Al₅P₃As₂ (R3m) | PET-MAD-S 1.6 (machine-learned potential) | bulk modulus B: 74 GPa